DFT results

HSE06 ΔSCF on r2SCAN+rVV10 geometries predicts that a surface Zr atom (bonded to 5 O, and to C of the adsorbate; 0.9 Å below the adsorbate-free surface's top heavy atom) beside the adsorbed product of the step ZnEt* → Zn* + Et* (earlier: ZnEt2 dissociates at its bond to Et) on ZrO$_{2}$($\bar{1}$11) (monoclinic, clean surface) (coverage 0.75 per nm²) (remark: its lab check passed, but had no case like this; its calibration, in a metal, may not carry over; the product may have lower forms; less sure for a transition metal in a compound) has a Zr 3d5/2 BE (vs. E$_{vac}$ of the adsorbate-free surface, one-point calibration to experiment) of 186.71 eV.